Simulation summary

P adatom on the Si-terminated tetragonal WSi2(112) surface, P at its most stable site, 1.2 atoms/nm²; rev-vdW-DF2; P height above the topmost atoms of the clean surface 1.09 angstrom; shortest P–Si distance 2.20 angstrom; shortest P–W distance 2.61 angstrom; Bader effective charge of P -0.99 e
a-Al2O3 with OH (reconstructed), OH → Cl at 5.4 nm⁻², recoil ejection of AlCl from the surface, kick along the outward normal to the group fragment of 1 Al and 1 Cl as a whole with ligands that it shared with its neighbours, which has 3 Al-O and 1 Cl-Al bonds to the surface and whose Al lies 3.80 Å below the highest atom, 1.11 nm² cell at 0 K, one trajectory after a recoil of 28.84 eV; r2SCAN molecular dynamics (remark: a learned potential made the glass); greatest force pulling the fragment of 1 Al and 1 Cl back 7.06 eV/Å; rise of the fragment of 1 Al and 1 Cl at the greatest force 1.22 Å; angle of its flight from the normal (as the fragment of 1 Al and 1 Cl comes clear) 14 degrees; kinetic energy of its lateral motion (as the fragment of 1 Al and 1 Cl comes clear) 0.50 eV; kinetic energy of its rotation and vibration (as the fragment of 1 Al and 1 Cl comes clear) 1.47 eV; kinetic energy of the slab (as the fragment of 1 Al and 1 Cl comes clear) 3.25 eV